Simulation summary

With hybrid DFT (HSE06), we obtain for Si replacing La neighboring N replacing O in A-La2O3 (charge -1, spin 1/2, on the O site with 4 La at a mean 2.39 Å, about C1 symmetry, nucleus: La with 7 O at 2.33 to 2.85 Å, 3.76 Å from the atom with the most spin) (remark: this charge is never the stable one; the cell is far too small for this state; the isotropic part lacks core polarization) a principal ¹³⁹La hyperfine value (smallest in size) of 50.3 MHz, a principal ¹³⁹La hyperfine value (middle in size) of 55.6 MHz and a principal ¹³⁹La hyperfine value (largest in size) of 69.2 MHz.